Simulation summary

Q: What does DFT-r2SCAN give for Iᵢ migration in iridium oxide (P4₂/mnm) (at the highest saddle for diffusion in three dimensions, I next to 5 O and 2 Ir)?
A: The vibrational energy ħω of I in the fixed host (lower of two modes across the path) is 16 meV and the vibrational energy ħω of I in the fixed host (higher of two modes across the path) is 25 meV.